Calculated properties

Within rev-vdW-DF2, the band of the Hf-N stretch of N bonded to two C and Hf (mixed with the skeletal bend at N bonded to two C and Hf; the lower in wavenumber of 2 such; one mode per cell) at the reacting site before the step O-Hf(C5H5)(NMe2)2* → O-HfH(C5H5)(NMe2)* + MeN=CH2 (earlier: HfCp(NMe2)3 binds at O-H and loses NMe2 as HNMe2) on α-cristobalite SiO$_{2}$(101) surface with 4.9 single silanol groups per nm² (computational cell 1.6 nm² in area) (remark: such values missed their lab check in r2SCAN+rVV10) is found to have an ω$_{harm}$ of 479 cm^-1.